Q: What does a mean-field microkinetic model on optB88-vdW//rev-vdW-DF2 (worse than guessing on published processes) give for AB-type Pt-on-Pt(111) thermal ALD (A = Pt(acac)2, B = H2O) (doses: 10 Pa for 2 s then 100 Pa for 10 s, with 5 s purges, acac: acetylacetonate) (remark: this model missed its lab check; the model has no sink for the precursor's carbon, so any that stays limits growth; self-limited growth, with solid C favoured)?
A: The net Pt gain per ALD cycle at a substrate temperature of 300 °C is 1.1 atoms/nm².